First-principles data

zinc-blende SiC, interstitial carbon, spin-polarized, total moment 1 μB at charge state +1 and 2 μB at charge state 0; r2SCAN (remark: the spin is unsure; such energies were too low in their lab check); vertical optical transition energy for electron ionization at q = 0 0.84 eV; vertical transition energy for radiative hole capture, initial charge state 0 0.88 eV
HfZrO4 [P21], Pd on Hf's site, an ordered alloy; G0W0@r²SCAN + r²SCAN relaxation energies (remark: less sure for a partly filled d or f shell; the host's gap may be too narrow; not converged with the cell's size; not checked against measurements); (1+/0) donor level above the valence band 0.64 eV; acceptor ionization energy (0/1−) 2.07 eV; (1−/2−) double acceptor level above the valence band 2.91 eV; (2−/3−) triple acceptor level above the valence band 3.89 eV; (3−/4−) transition level above the valence band 4.27 eV
H-covered Si(001)-(2×1) with rebonded SB step edges, apart from the reacting sites, reaction GeCl4(g) → GeCl3* + Cl* (dissociative adsorption) at the two atoms of the upper terrace's last dimer (bare Si and bare Si), 4.73 nm² slab cell; rev-vdW-DF2//r²SCAN+rVV10 (remark: r2SCAN+rVV10 missed its lab check on barriers); transition-state energy relative to the adsorbed state 0.13 eV; apparent activation energy (TS relative to the separated reactants) -0.24 eV; activation energy for the back reaction 2.83 eV; overall energy barrier (largest rise from any state to a later one) 0.13 eV
Co [Fm-3m], kink in the close-packed type-B ledge, whose riser is a triangular microfacet, on the (111) surface, calculated on vicinal (9 11 5) with 7.1 Å wide terraces and a kink–kink distance of 6.1 Å, no reconstruction; RPBE on rescaled PBEsol geometries (remark: the same calculation in r2SCAN+rVV10 missed its lab check); kink creation energy 206 meV; average thermal kink spacing estimated at 25 °C for non-interacting kinks 370 nm; average thermal kink spacing estimated at 200 °C for non-interacting kinks 19 nm; average thermal kink spacing estimated at 400 °C for non-interacting kinks 4.5 nm